| compound | system | method | remark | result |
|---|---|---|---|---|
| amorphous 2:1:3 indium-gallium-zinc oxide | O atom (bonded to 1 In, 1 Ga and 2 Zn; to 2 In and 2 Zn without the defect; 2.94 Å from the defect) at interstitial H (charge +1; as a hydroxyl; nearest metals Zn at 2.3 Å, Zn at 2.3 Å, Zn at 2.7 Å, Zn at 2.7 Å and Ga at 2.8 Å) | DFT-r2SCAN | such values missed their lab check; a learned potential made the glass; the sign means little, as η is near 1 | ¹⁷O quadrupole coupling constant (C_Q) -1.97 MHz; electric-field-gradient (EFG) asymmetry η 0.97 |
| interstitial H in amorphous In-Ga-Zn oxide (In:Ga:Zn = 1:2:1) | mean over sites | HSE06 (relaxed in HSE06) | a learned potential made the glass; not checked against measurements; only 14 of 32 sites gave a value; in r2SCAN it would probably ionise first at some sites; a larger cell would probably lower r2SCAN's barrier at some sites | minimum barrier for a single hop converting M–H to hydroxyl, q = -1 1.19 eV |
| t-phase HfO2 (P42/nmc) doped with 6.25% Y (cation-site basis) and 3.12% F (anion-site basis) | fully relaxed Hf30Y2O62F2 supercell, one special quasi-random structure | DFT-r2SCAN | the same calculation in r2SCAN+rVV10 missed its lab check; the tetragonal cell is distorted, and is tetragonal only on average; the cell is held, and may deform if free | ⟨ε^S⟩, static relative permittivity 32.9; smallest principal component of the clamped static dielectric tensor 19.5; intermediate principal value of the clamped static dielectric tensor 35.4; maximum principal value of the clamped static dielectric tensor (constant strain) 43.8 |
| atomic H adsorbed on GaN(0001), with three Cl for every four top Ga atoms | coverage 0.95 per nm² | r2SCAN+rVV10 | not checked against measurements; the slab has an unscreened polarization field; a bond of the surface opens | binding energy to the surface (negative if bound) -0.91 eV; adsorption energy relative to ½ H2 1.43 eV |